At the DD-PBE0 on HSE06 geometries level, Y_{Al} in wurtzite aluminum nitride (charge +1, spin 1/2, about Cs symmetry, nucleus: N with 3 Al at 1.91 to 1.96 Å and 1 Y at 2.21 Å, with the most spin) shows an isotropic part of the nitrogen-14 hyperfine tensor of 24.3 MHz, a ¹⁴N anisotropic hyperfine constant b (A∥ = a + 2b) of 32.4 MHz, a ¹⁴N quadrupole coupling constant e²qQ/h of 4.64 MHz and a net spin within the atom's Voronoi cell of 0.675 electrons.
At the r2SCAN on HSE06 geometries level, In on Ga's site next to interstitial F in wurtzite GaN (P63mc) (charge 0, spin 1/2, about C1 symmetry, nucleus: N with 4 Ga at 1.93 to 1.95 Å, 2.77 Å from the atom with the most spin) (remark: this charge is never the stable one; in a test radical the isotropic part was over 25% off the all-electron value) shows an isotropic part of the nitrogen-14 hyperfine tensor of 9.95 MHz and a ¹⁴N anisotropic hyperfine constant b (A∥ = a + 2b) of 2.90 MHz.